Simulation summary

atomic F adsorbed on Si(111), with one F on each top Si atom, coverage 0.87 per nm² by r2SCAN+rVV10 (remark: not checked against measurements; an idealized termination; a bond of the surface opens) => adsorption energy E_ads (negative = exothermic) -3.55 eV, energy of adsorption from half an isolated F₂ molecule -2.69 eV
PtAl2 in Fm-3m, Cl on Al's site by PBEsol (remark: not checked against measurements) => defect formation energy relative to the lowest-energy Cl site at the Pt-rich limit where a native defect becomes spontaneous 0.94 eV, defect formation energy relative to the lowest-energy Cl site at the Al-rich limit where a native defect becomes spontaneous 2.73 eV, defect formation energy relative to the lowest-energy Cl site, with chemical potentials halfway between their extremes 1.84 eV
sinoite (disilicon dinitride oxide), interstitial Ti atom (Tiᵢ) by HSE06 => nearest-neighbour Ti–O distance, charge state +3 2.06 Å, nearest-neighbour Ti–O distance, charge state +2 2.17 Å, nearest-neighbour Ti–O distance, charge state +1 2.24 Å, nearest-neighbour Ti–N distance, charge state 0 2.19 Å, nearest-neighbour Ti–N distance, charge state -1 2.27 Å, nearest-neighbour Ti–O distance, charge state -2 1.78 Å
S substituting for Sc at the metastable form of the coincidence interface of Al3Sc(111) with N-terminated wurtzite AlN(000-1), one solute atom per 1.16 nm², matched at 4:13 surface cells, rotated by 13.9°, AlN strained by 3.2% and 3.2% by PBEsol (remark: not checked against measurements; an idealized interface, with no sites tried inside the AlN; the clean interface may be only metastable; the solute relaxes over 1 Å off that site) => min E_seg vs. substitutional solute in bulk Al₃Sc (E_seg < 0: segregation favored) -3.13 eV
amorphous In-Ga-Zn-O (In:Ga:Zn = 1:4:1), O atom (bonded to 2 In and 1 Ga; 2.80 Å from the defect) at an O vacancy holding one H (charge -1; as H on metal; the missing O was bonded to 1 In and 2 Ga; nearest metals Ga at 1.4 Å, In at 1.9 Å, Ga at 2.1 Å, In at 3.4 Å and Ga at 3.5 Å) by r2SCAN (remark: such values missed their lab check; a learned potential made the glass; metals trap two of the electrons, and in HSE06 such forms are almost never as stable as charge +1) => ¹⁷O quadrupolar coupling constant C_Q 4.42 MHz, quadrupolar asymmetry 0.65
a-SiO₂ (4.1 OH/nm²), band of the O-H stretch of hydrogen-bonded OH bonded to Si (the higher in wavenumber of 2 such; one mode per cell) at the reacting site before the step O-H* + O-SiH3* → (O)2SiH2* + H2 (earlier: SiH3(NiPr2) binds at O-H and loses NiPr2 as HNiPr2), 1.5 nm² cell by rev-vdW-DF2 (remark: such values missed their lab check in r2SCAN+rVV10; one small patch, and a learned potential made the glass) => band position (harmonic approximation) 3511 1/cm
gaseous Cr(OH)2, name: dihydroxochromium by CCSD(T)//ωB97X-D3(BJ) (remark: not checked against measurements) => IP_vert 8.59 eV, adiabatic ionization energy 8.00 eV, VEA 0.43 eV, electron affinity E(optimized neutral) − E(optimized anion) 0.86 eV, vertical electron detachment energy of the anion 1.29 eV
molybdenum (Mo) in Im-3m, adsorbed atomic Cl on the (110) surface, unreconstructed, with the step along [1-11], on the vicinal (5 4 -1) surface with terraces 11.5 Å wide, one Cl per 8.1 Å of step, with Cl at the step, bonded to 2 Mo of the step's edge by PBEsol => z − z(unrelaxed step edge) 1.66 Å, Δx from the unrelaxed step edge (+x towards the lower terrace) 0.84 Å, shortest Cl-Mo interatomic distance 2.42 Å
CH₃CH + O → CH₃C + OH reaction with all species adsorbed on Co(0001) by RPBE//rev-vdW-DF2 => transition-state energy relative to the separately adsorbed reactants 1.13 eV
Cl_Se + V_Se (same atomic plane) in a free-standing 2H-WSe₂ ML by HSE06 (remark: not checked against measurements) => uncharged-defect formation energy (μ from Cl₂ gas and solid Se) 3.84 eV
zircon-type hafnium silicate, Si-site Al (Al_Si), charge +1, spin 1, about C2 symmetry, nucleus: Si with 4 O at 1.62 to 1.63 Å, 3.27 Å from the atom with the most spin, mean of 2 alike by PBEsol on HSE06 geometries (remark: a lower, rearranged state exists; not a gapped ground state in this method; the isotropic part lacks core polarization) => ²⁹Si isotropic hyperfine coupling constant 2.27 MHz, silicon-29 dipolar hyperfine coupling constant (A∥ − A_iso)/2 -0.11 MHz
GaAs(110) at zero adsorbate coverage, etch step Cl2(g) → Cl (on 1 As) + Cl (on 1 Ga) (Cl2 breaking its Cl-Cl bond), 1.35 nm² cell by r2SCAN+rVV10 => ZPE(TS) − ZPE(IS), with IS the start of the reaction path -0.01 eV, difference in zero-point vibrational energy between the transition state and the separated reactants 0.00 eV, zero-point energy correction to the reaction energy, from separated reactants to product 0.03 eV
uncovered W(100) substrate, one impact of a neutral 25 eV He atom, incident along the normal, on a line that passes 0.53 Å from W at the top and 1.73 Å from W 1.5 Å below the top, slab at 0 K, at the moment of the greatest force on the projectile by RPBE on r2SCAN geometries (remark: not checked against measurements; one trajectory, not a mean) => potential energy change ΔE_pot from the resting slab and far-off projectile 19.50 eV
low-density amorphous InGaZnO₄ (5.53 g/cm³), O atom (bonded to 1 Ga and 2 Zn at 1.83 to 1.91 Å), defect-free, quenched sample 3 by HSE06 on r2SCAN geometries (remark: such values missed their lab check; a learned potential made the glass) => ¹⁷O quadrupolar coupling constant C_Q 4.83 MHz
argon–zinc neutral-atom pair in isolation, lowest electronic state found, spin-unrestricted by scalar-relativistic r2SCAN => net number of unpaired spins at a separation of 3 Å 0.00, net number of unpaired spins at a separation of 3.25 Å 0.00, net number of unpaired spins at a separation of 3.5 Å 0.00
cyclo[C(C(C)(CH₂))CH(O)CHC(C)CHCH]* on Ru(0001) by rev-vdW-DF2 (remark: this method missed its lab check) => ΔEf (vs. CH₄(g), H₂O(g), H₂(g)) 9.67 eV
ZrRuSi in P-62m, r2SCAN structure by r2SCAN + Boltzmann transport with a constant mean free path (remark: this method missed its lab check; so anisotropic that a polycrystal's value can lie far from the mean) => low-field Hall coefficient R0 for H ∥ a at T = 295 K -3.42 ×10⁻¹⁰ m³/C, ordinary Hall coefficient R0 in the low-field limit (T = 295 K, H ∥ c, negative for electrons) -2.83 ×10⁻¹⁰ m³/C, orientationally averaged weak-field ordinary Hall coefficient at 295 K -3.22 ×10⁻¹⁰ m³/C
gallium–molybdenum neutral-atom pair in isolation, lowest electronic state found, spin-unrestricted by scalar-relativistic r2SCAN => ⟨S²⟩(R = 0.3 Å) 0.76, ⟨S²⟩(R = 0.35 Å) 0.76, ⟨S²⟩(R = 0.4 Å) 0.77, ⟨S²⟩(R = 0.45 Å) 0.76, ⟨S²⟩(R = 0.5 Å) 0.75, ⟨S²⟩(R = 0.6 Å) 0.76
amorphous Si₃N₄ with surface densities of 4.3 NH₂ and 4.3 NH per nm², reaction Mo(CO)6 → MoC6O6(NH2)* (in which the surface's Si-N bond parts, with what it took from the surface in brackets) at a full inhibitor layer of acetic acid (bound by AcOH + NH2* → C2H3O2* + NH3; 4.3 per nm²), less one molecule per cell,, 1.16 nm² cell by rev-vdW-DF2//r2SCAN+rVV10 (remark: not checked against measurements; its edge-sharing tetrahedra may be unusually reactive; one patch of a glass that a learned potential made; the slab has a lower form) => transition-state energy referenced to the reactants at infinite separation 1.09 eV, barrier height measured from the adsorbed state 1.55 eV, shift of the transition-state energy by the inhibitor, inhibited less uninhibited surface, each at its best site 0.05 eV, adsorbed-product state energy with respect to the isolated reactants -0.44 eV
gas-phase reaction SeF2 → SeF + F by a collision-limit estimate on r2SCAN-D4//PBE0-D3(BJ) (remark: not checked against measurements) => log10 of an upper bound on the high-pressure rate constant in s⁻¹ at 200 °C -22.3, log10 of an upper bound on the high-pressure rate constant in s⁻¹ at 300 °C -15.6, log10 of an upper bound on the high-pressure rate constant in s⁻¹ at 400 °C -10.8
reaction of aqueous HF with Ge(SiH₃)₂F-H (a cluster model of SiGe) that breaks the Ge-H bond, 3 further explicit waters, etchant at 1 mol/L, associative path by r2SCAN-D4/SMD//B3LYP-D4 (remark: this method missed its lab check; ωB97M-V's barriers for Ge and SiGe are far above those from measured etch rates) => overall free-energy barrier ΔG‡ (25 °C, largest climb from the reactants or any earlier minimum) 101.8 kJ/mol, lg(k/s⁻¹) per bond from Eyring theory at 25 °C and c(etchant) = 1 mol/L -5.0
gas-phase reaction CpH → Cp + H by r2SCAN+rVV10//PBE0-D3(BJ) => ΔH_rxn at 298 K 325.2 kJ/mol
one Ni atom on a free-standing 1H-MoSe₂ sheet with an O impurity on one Se site of the upper surface by rev-vdW-DF2 on r2SCAN+rVV10 geometries (remark: not checked against measurements; the path crosses beside the opening; a trap on the path costs more to leave) => out-of-plane diffusion barrier across the sheet from the top side, from the landing site 0.92 eV, permeation barrier through the sheet from the lower side, relative to the adsorption site where the atom lands 1.24 eV
ordered Hf₀.₅Zr₀.₅O₂ in Pc, O interstitial (Oᵢ), polar orthorhombic phase, Hf and Zr in alternate (001) planes, charge -1, spin 1/2, about C1 symmetry, nucleus: O with 1 O at 2.00 Å, 2 Zr at 2.07 to 2.09 Å and 1 Hf at 2.33 Å, part of the defect, 2.0 Å from the atom with the most spin by DD-PBE0 on HSE06 geometries (remark: this charge is never the stable one) => a_iso(¹⁷O) -80.3 MHz, uniaxial hyperfine constant b of the oxygen-17 nucleus (A∥ = a + 2b) -61.9 MHz, eQV_zz/h at the ¹⁷O nucleus -6.28 MHz, site spin magnetisation (Voronoi-cell integration) 0.379 electrons